binary-encounter-Bethe (BEB) theory on G0W0 levels//ωB97X-D3(BJ) run on gaseous RuBr2(CO)3, name: dibromotricarbonylruthenium (remark: not checked against measurements) finished: electron-impact ionization rate coefficient (Maxwellian electrons, kT = 2 eV) = 8.8e-16 m³/s, electron-impact ionization rate coefficient (Maxwellian electrons, kT = 3 eV) = 6.3e-15 m³/s, electron-impact ionization rate coefficient (Maxwellian electrons, kT = 5 eV) = 3.6e-14 m³/s, electron-impact ionization rate coefficient (Maxwellian electrons, kT = 10 eV) = 1.7e-13 m³/s
binary-encounter-Bethe (BEB) theory on G0W0 levels//ωB97X-D3(BJ) run on gaseous InH3(NCMe), name: (acetonitrile)trihydridoindium (remark: not checked against measurements) finished: electron-impact ionization rate coefficient (Maxwellian electrons, kT = 2 eV) = 4.4e-16 m³/s, electron-impact ionization rate coefficient (Maxwellian electrons, kT = 3 eV) = 3.2e-15 m³/s, electron-impact ionization rate coefficient (Maxwellian electrons, kT = 5 eV) = 1.8e-14 m³/s, electron-impact ionization rate coefficient (Maxwellian electrons, kT = 10 eV) = 8.8e-14 m³/s
binary-encounter-Bethe (BEB) theory on G0W0 levels//ωB97X-D3(BJ) run on gaseous GeN, name: germanium mononitride (remark: not checked against measurements) finished: electron-impact ionization rate coefficient (Maxwellian electrons, kT = 2 eV) = 2.6e-16 m³/s, electron-impact ionization rate coefficient (Maxwellian electrons, kT = 3 eV) = 1.9e-15 m³/s, electron-impact ionization rate coefficient (Maxwellian electrons, kT = 5 eV) = 1.1e-14 m³/s, electron-impact ionization rate coefficient (Maxwellian electrons, kT = 10 eV) = 4.8e-14 m³/s
binary-encounter-Bethe (BEB) theory on G0W0 levels//ωB97X-D3(BJ) run on gaseous Sr(C5Me5), name: (pentamethylcyclopentadienyl)strontium (remark: not checked against measurements) finished: electron-impact ionization rate coefficient (Maxwellian electrons, kT = 2 eV) = 6.9e-15 m³/s, electron-impact ionization rate coefficient (Maxwellian electrons, kT = 3 eV) = 2.5e-14 m³/s, electron-impact ionization rate coefficient (Maxwellian electrons, kT = 5 eV) = 8.7e-14 m³/s, electron-impact ionization rate coefficient (Maxwellian electrons, kT = 10 eV) = 3e-13 m³/s
binary-encounter-Bethe (BEB) theory on G0W0 levels//ωB97X-D3(BJ) run on gaseous HfCp(OMe), name: (cyclopentadienyl)(methoxo)hafnium (remark: not checked against measurements; spin-contaminated) finished: electron-impact ionization rate coefficient (Maxwellian electrons, kT = 2 eV) = 3e-15 m³/s, electron-impact ionization rate coefficient (Maxwellian electrons, kT = 3 eV) = 1.3e-14 m³/s, electron-impact ionization rate coefficient (Maxwellian electrons, kT = 5 eV) = 5.3e-14 m³/s, electron-impact ionization rate coefficient (Maxwellian electrons, kT = 10 eV) = 2e-13 m³/s
binary-encounter-Bethe (BEB) theory on G0W0 levels//ωB97X-D3(BJ) run on gaseous InH3(PMe3), name: trihydrido(trimethylphosphine)indium (remark: not checked against measurements) finished: electron-impact ionization rate coefficient (Maxwellian electrons, kT = 2 eV) = 6.9e-16 m³/s, electron-impact ionization rate coefficient (Maxwellian electrons, kT = 3 eV) = 5e-15 m³/s, electron-impact ionization rate coefficient (Maxwellian electrons, kT = 5 eV) = 2.9e-14 m³/s, electron-impact ionization rate coefficient (Maxwellian electrons, kT = 10 eV) = 1.4e-13 m³/s
binary-encounter-Bethe (BEB) theory on G0W0 levels//ωB97X-D3(BJ) run on gaseous TiCl(OMe)3, name: chlorotrimethoxotitanium (remark: not checked against measurements) finished: electron-impact ionization rate coefficient (Maxwellian electrons, kT = 2 eV) = 4e-16 m³/s, electron-impact ionization rate coefficient (Maxwellian electrons, kT = 3 eV) = 3.7e-15 m³/s, electron-impact ionization rate coefficient (Maxwellian electrons, kT = 5 eV) = 2.6e-14 m³/s, electron-impact ionization rate coefficient (Maxwellian electrons, kT = 10 eV) = 1.4e-13 m³/s
binary-encounter-Bethe (BEB) theory on G0W0 levels//ωB97X-D3(BJ) run on gaseous IrO(OH), name: hydroxooxoiridium (remark: not checked against measurements) finished: electron-impact ionization rate coefficient (Maxwellian electrons, kT = 2 eV) = 3e-16 m³/s, electron-impact ionization rate coefficient (Maxwellian electrons, kT = 3 eV) = 2.3e-15 m³/s, electron-impact ionization rate coefficient (Maxwellian electrons, kT = 5 eV) = 1.4e-14 m³/s, electron-impact ionization rate coefficient (Maxwellian electrons, kT = 10 eV) = 6.7e-14 m³/s
binary-encounter-Bethe (BEB) theory on G0W0 levels//ωB97X-D3(BJ) run on gaseous GaCl, name: gallium monochloride (remark: not checked against measurements) finished: electron-impact ionization rate coefficient (Maxwellian electrons, kT = 2 eV) = 2.6e-16 m³/s, electron-impact ionization rate coefficient (Maxwellian electrons, kT = 3 eV) = 2e-15 m³/s, electron-impact ionization rate coefficient (Maxwellian electrons, kT = 5 eV) = 1.2e-14 m³/s, electron-impact ionization rate coefficient (Maxwellian electrons, kT = 10 eV) = 5.7e-14 m³/s
binary-encounter-Bethe (BEB) theory on G0W0 levels//ωB97X-D3(BJ) run on gaseous MgI(NH2), name: amidoiodomagnesium (remark: not checked against measurements) finished: electron-impact ionization rate coefficient (Maxwellian electrons, kT = 2 eV) = 6.8e-16 m³/s, electron-impact ionization rate coefficient (Maxwellian electrons, kT = 3 eV) = 4.7e-15 m³/s, electron-impact ionization rate coefficient (Maxwellian electrons, kT = 5 eV) = 2.5e-14 m³/s, electron-impact ionization rate coefficient (Maxwellian electrons, kT = 10 eV) = 1e-13 m³/s
binary-encounter-Bethe (BEB) theory on G0W0 levels//ωB97X-D3(BJ) run on gaseous Hf(OH)2, name: dihydroxohafnium (remark: not checked against measurements) finished: electron-impact ionization rate coefficient (Maxwellian electrons, kT = 2 eV) = 1.6e-15 m³/s, electron-impact ionization rate coefficient (Maxwellian electrons, kT = 3 eV) = 7e-15 m³/s, electron-impact ionization rate coefficient (Maxwellian electrons, kT = 5 eV) = 2.7e-14 m³/s, electron-impact ionization rate coefficient (Maxwellian electrons, kT = 10 eV) = 9.4e-14 m³/s
binary-encounter-Bethe (BEB) theory on G0W0 levels//ωB97X-D3(BJ) run on gaseous Fe(CO)4(N2), name: tetracarbonyl(dinitrogen)iron (remark: not checked against measurements) finished: electron-impact ionization rate coefficient (Maxwellian electrons, kT = 2 eV) = 4.9e-16 m³/s, electron-impact ionization rate coefficient (Maxwellian electrons, kT = 3 eV) = 3.1e-15 m³/s, electron-impact ionization rate coefficient (Maxwellian electrons, kT = 5 eV) = 1.9e-14 m³/s, electron-impact ionization rate coefficient (Maxwellian electrons, kT = 10 eV) = 1e-13 m³/s
binary-encounter-Bethe (BEB) theory on G0W0 levels//ωB97X-D3(BJ) run on gaseous Ru(OAc), name: (acetato)ruthenium (remark: not checked against measurements) finished: electron-impact ionization rate coefficient (Maxwellian electrons, kT = 2 eV) = 8.2e-16 m³/s, electron-impact ionization rate coefficient (Maxwellian electrons, kT = 3 eV) = 5.1e-15 m³/s, electron-impact ionization rate coefficient (Maxwellian electrons, kT = 5 eV) = 2.7e-14 m³/s, electron-impact ionization rate coefficient (Maxwellian electrons, kT = 10 eV) = 1.2e-13 m³/s
binary-encounter-Bethe (BEB) theory on G0W0 levels//ωB97X-D3(BJ) run on gaseous LiCl, name: lithium chloride (remark: not checked against measurements) finished: electron-impact ionization rate coefficient (Maxwellian electrons, kT = 2 eV) = 3.8e-16 m³/s, electron-impact ionization rate coefficient (Maxwellian electrons, kT = 3 eV) = 2.7e-15 m³/s, electron-impact ionization rate coefficient (Maxwellian electrons, kT = 5 eV) = 1.5e-14 m³/s, electron-impact ionization rate coefficient (Maxwellian electrons, kT = 10 eV) = 6e-14 m³/s
binary-encounter-Bethe (BEB) theory on G0W0 levels//ωB97X-D3(BJ) run on gaseous SiF2(OSiMe3), name: difluoro(trimethylsiloxo)silicon (remark: not checked against measurements) finished: electron-impact ionization rate coefficient (Maxwellian electrons, kT = 2 eV) = 2.5e-16 m³/s, electron-impact ionization rate coefficient (Maxwellian electrons, kT = 3 eV) = 2.4e-15 m³/s, electron-impact ionization rate coefficient (Maxwellian electrons, kT = 5 eV) = 1.9e-14 m³/s, electron-impact ionization rate coefficient (Maxwellian electrons, kT = 10 eV) = 1.1e-13 m³/s
binary-encounter-Bethe (BEB) theory on G0W0 levels//ωB97X-D3(BJ) run on gaseous IrO, name: iridium monoxide (remark: not checked against measurements; a ground state's spin is unsure) finished: electron-impact ionization rate coefficient (Maxwellian electrons, kT = 2 eV) = 5e-16 m³/s, electron-impact ionization rate coefficient (Maxwellian electrons, kT = 3 eV) = 3.2e-15 m³/s, electron-impact ionization rate coefficient (Maxwellian electrons, kT = 5 eV) = 1.7e-14 m³/s, electron-impact ionization rate coefficient (Maxwellian electrons, kT = 10 eV) = 7.3e-14 m³/s
binary-encounter-Bethe (BEB) theory on G0W0 levels//ωB97X-D3(BJ) run on gaseous IrI(CO), name: carbonyliodoiridium (remark: not checked against measurements; a ground state's spin is unsure) finished: electron-impact ionization rate coefficient (Maxwellian electrons, kT = 2 eV) = 8.1e-16 m³/s, electron-impact ionization rate coefficient (Maxwellian electrons, kT = 3 eV) = 5.4e-15 m³/s, electron-impact ionization rate coefficient (Maxwellian electrons, kT = 5 eV) = 2.9e-14 m³/s, electron-impact ionization rate coefficient (Maxwellian electrons, kT = 10 eV) = 1.3e-13 m³/s
binary-encounter-Bethe (BEB) theory on G0W0 levels//ωB97X-D3(BJ) run on gaseous GaMe(OH), name: hydroxo(methyl)gallium (remark: not checked against measurements) finished: electron-impact ionization rate coefficient (Maxwellian electrons, kT = 2 eV) = 3.6e-16 m³/s, electron-impact ionization rate coefficient (Maxwellian electrons, kT = 3 eV) = 2.3e-15 m³/s, electron-impact ionization rate coefficient (Maxwellian electrons, kT = 5 eV) = 1.3e-14 m³/s, electron-impact ionization rate coefficient (Maxwellian electrons, kT = 10 eV) = 6.1e-14 m³/s
binary-encounter-Bethe (BEB) theory on G0W0 levels//ωB97X-D3(BJ) run on gaseous Zr(OMe)4(OH2), name: aquatetramethoxozirconium (remark: not checked against measurements) finished: electron-impact ionization rate coefficient (Maxwellian electrons, kT = 2 eV) = 6e-16 m³/s, electron-impact ionization rate coefficient (Maxwellian electrons, kT = 3 eV) = 5e-15 m³/s, electron-impact ionization rate coefficient (Maxwellian electrons, kT = 5 eV) = 3.3e-14 m³/s, electron-impact ionization rate coefficient (Maxwellian electrons, kT = 10 eV) = 1.8e-13 m³/s
binary-encounter-Bethe (BEB) theory on G0W0 levels//ωB97X-D3(BJ) run on gaseous Ir(MeCp)(C2H4), name: (ethylene)(methylcyclopentadienyl)iridium (remark: not checked against measurements) finished: electron-impact ionization rate coefficient (Maxwellian electrons, kT = 2 eV) = 2.2e-15 m³/s, electron-impact ionization rate coefficient (Maxwellian electrons, kT = 3 eV) = 1.2e-14 m³/s, electron-impact ionization rate coefficient (Maxwellian electrons, kT = 5 eV) = 5.7e-14 m³/s, electron-impact ionization rate coefficient (Maxwellian electrons, kT = 10 eV) = 2.4e-13 m³/s
binary-encounter-Bethe (BEB) theory on G0W0 levels//ωB97X-D3(BJ) run on gaseous SnHF2, name: difluorohydridotin (remark: not checked against measurements) finished: electron-impact ionization rate coefficient (Maxwellian electrons, kT = 2 eV) = 8.1e-17 m³/s, electron-impact ionization rate coefficient (Maxwellian electrons, kT = 3 eV) = 7.9e-16 m³/s, electron-impact ionization rate coefficient (Maxwellian electrons, kT = 5 eV) = 6.1e-15 m³/s, electron-impact ionization rate coefficient (Maxwellian electrons, kT = 10 eV) = 3.6e-14 m³/s
binary-encounter-Bethe (BEB) theory on G0W0 levels//ωB97X-D3(BJ) run on gaseous BMe2F, name: fluorodimethylborane (remark: not checked against measurements) finished: electron-impact ionization rate coefficient (Maxwellian electrons, kT = 2 eV) = 7.5e-17 m³/s, electron-impact ionization rate coefficient (Maxwellian electrons, kT = 3 eV) = 9.1e-16 m³/s, electron-impact ionization rate coefficient (Maxwellian electrons, kT = 5 eV) = 8e-15 m³/s, electron-impact ionization rate coefficient (Maxwellian electrons, kT = 10 eV) = 5.1e-14 m³/s
binary-encounter-Bethe (BEB) theory on G0W0 levels//ωB97X-D3(BJ) run on gaseous Ti(MeCp)Br3, name: tribromo(methylcyclopentadienyl)titanium (remark: not checked against measurements) finished: electron-impact ionization rate coefficient (Maxwellian electrons, kT = 2 eV) = 1.1e-15 m³/s, electron-impact ionization rate coefficient (Maxwellian electrons, kT = 3 eV) = 8.5e-15 m³/s, electron-impact ionization rate coefficient (Maxwellian electrons, kT = 5 eV) = 5.1e-14 m³/s, electron-impact ionization rate coefficient (Maxwellian electrons, kT = 10 eV) = 2.4e-13 m³/s
binary-encounter-Bethe (BEB) theory on G0W0 levels//ωB97X-D3(BJ) run on gaseous Mo(PhEt)2, name: bis(ethylbenzene)molybdenum (remark: not checked against measurements) finished: electron-impact ionization rate coefficient (Maxwellian electrons, kT = 2 eV) = 6.9e-15 m³/s, electron-impact ionization rate coefficient (Maxwellian electrons, kT = 3 eV) = 2.8e-14 m³/s, electron-impact ionization rate coefficient (Maxwellian electrons, kT = 5 eV) = 1.1e-13 m³/s, electron-impact ionization rate coefficient (Maxwellian electrons, kT = 10 eV) = 4.4e-13 m³/s